DFT results

[r²SCAN] Ca₂Au₂PSb in P3m1, bismuth substitutional on antimony, 1 in 9 (remark: doubtful): near-Fermi-level density of states (DOS, window half-width ≈ 0.4 eV) = 0.213 states/eV per atom